1. amorphous SiO2 with a surface OH density of 4.1 nm⁻², F atom (in F2Si; bonded to Si; one of 2 alike) of reacted SiF2 (inserted into a surface Si-O bond), θ = 0.69 nm⁻²: PBEsol ΔSCF on r2SCAN+rVV10 geometries (remark: not checked against measurements; one small patch, and a learned potential made the glass; the surface is metastable, as it has a lower form; other products may be lower) EB(F 1s) − EB(F 1s, F bonded to Si in SiF2 gas) -0.94 eV
2. H-terminated Si(001)-2×1 (except at the reaction site), reaction AlCl3(g) → AlCl2* + Cl* (dissociative adsorption) at the two atoms of one dimer (bare Si and bare Si), simulation box cross-sectional area: 2.36 nm2: r2SCAN+rVV10 (remark: its k-points omit Γ, so the gap may be too wide) position of the slab's highest filled level on the vacuum scale prior to the reaction step -5.15 eV, position of the initial slab's lowest empty electronic state relative to E_vac -3.99 eV
3. A-lanthanum sesquioxide, interstitial Zn: DD-RSH-CAM (remark: a lower state may be missing; a further charge may be stable; this method missed its lab check) highest thermodynamically stable charge state 2 e
4. β-Si3N4(0001) with 6.0 NH2 and 6.0 NH per nm², etch step (*N)2(*NH)Si(NH2) + HF(g) + NH3(g) → (*N)(*NH)SiF(NH2) + *NH + NH3(g) (HF breaking the Si-N back bond (to *N), with NH3 as the proton's relay), 1.50 nm² cell: transition-state theory on RPBE//r2SCAN+rVV10 (remark: r2SCAN+rVV10 missed its lab check on barriers) log10 of the kinetic constant in s⁻¹ for the adsorbed molecule passing over the barrier at 25 °C -22.8, log10 of the kinetic constant in s⁻¹ for the adsorbed molecule passing over the barrier at 250 °C -7.8, log10 of the kinetic constant in s⁻¹ for the adsorbed molecule passing over the barrier at 600 °C 0.2
5. gas-phase dissociative ionization e⁻ + Ir(acac)(C4H6) → Ir(acac) + 1,3-C4H6⁺ + 2 e⁻, acac: acetylacetonato, ligand: butadiene: PBE0-D3(BJ)//ωB97X-D3(BJ) (remark: not checked against measurements) Eth (thermochemical, 0 K) 12.92 eV
6. binding of H3PO4 to [MoO2(PO4)(OH)(H2O)]²⁻ in water to give [MoO2(HPO4)(H2PO4)(OH)(H2O)]²⁻, ligand, in any protonation state: phosphate: PBE0-D3(BJ)/SMD//B3LYP-D4 with 12 explicit outer waters (remark: not checked against measurements, and ωB97M-V/SMD's mean absolute error on binding constants is 1.8 log units) log K at 25 °C 2.4
7. a-InGaZnO (In:Ga:Zn = 2:1:1), In atom (bonded to 6 O at 2.09 to 2.26 Å), defect-free, melt-quenched sample 3: HSE06 on r2SCAN geometries (remark: such values missed their lab check, which had only other elements; a learned potential made the glass) C_Q(¹¹⁵In) 151 MHz
8. gaseous IrF⁻, quartet, anion of: iridium monofluoride: ωB97M-V//ωB97X-D3(BJ) Eel(doublet) − Eel(quartet) 0.22 eV
9. bare (110) face of tungsten, reaction Si2Cl6 → Si2Cl5* + Cl* at a full inhibitor layer of butanethiol (bound by BuSH → C4H9* + S* + ½ H2; 2.7 per nm²), surface cell area 1.48 nm², p = 10 Pa: transition-state theory on r2SCAN+rVV10 (remark: not checked against measurements; an unconfirmed saddle; the product can fall back, so it assumes a further step that takes 1 s; with estimated vibrations) log10 of the net rate per site in s⁻¹ at 250 °C, ignoring competing reactions -12.0, log10 of the net rate per site in s⁻¹ at 400 °C, ignoring competing reactions -12.4, log10 of the net rate per site in s⁻¹ at 550 °C, ignoring competing reactions -12.6
10. SrTiO3 [Pm-3m], cubic perovskite structure, in tension along [111], other stresses relaxed: r2SCAN (remark: this method missed its lab check; in r2SCAN the structure is unstable, or nearly so, even before it's strained; another distortion may set in much earlier; run without spin, though a magnetic state lies lower at the highest stress; earlier instabilities weren't tested) theoretical tensile strength, taken at the first true-stress peak 61.1 GPa
11. Al(111)-supported Cu3 cluster, most stable configuration found, no reaction with the surface: r2SCAN+rVV10 (remark: this method missed its lab check) energy gain per atom on clustering of isolated adatoms (positive if clustering is favorable) 0.43 eV, energy to remove one atom from the cluster as an isolated adatom 0.81 eV, formation energy per metal atom (reference: bulk metal) 0.63 eV, Eb = (E_slab + n E_atom − E_cluster/slab)/n 3.51 eV
12. hexafluoroacetylacetone (enol) adsorbed on hydroxylated α-Al2O3(0001), with 15.3 bridging OH per nm², non-dissociative adsorption, θ = 0.73 nm⁻²: rev-vdW-DF2//r2SCAN+rVV10 (remark: not checked against measurements; at best metastable, as a reacted form is lower in r2SCAN+rVV10) E_slab+ads − E_slab − E_ads,free -0.69 eV